DFT results

clean Ir(100), recoil ejection of Ir from the surface, E_recoil = 9.032 eV, directed along the outward normal, on the topmost Ir (8 Ir–Ir bonds to the slab), A_cell = 1.18 nm², T = 0 K, single run by r²SCAN molecular dynamics -> normal kinetic energy of the Ir atom at 17.32 fs 7.89 eV, normal kinetic energy of the Ir atom at 37.23 fs 6.63 eV, normal kinetic energy of the Ir atom at 59.12 fs 5.21 eV, normal kinetic energy of the Ir atom at 79.94 fs 3.88 eV, normal kinetic energy of the Ir atom at 109.92 fs 2.48 eV, normal kinetic energy of the Ir atom at 145.58 fs 1.51 eV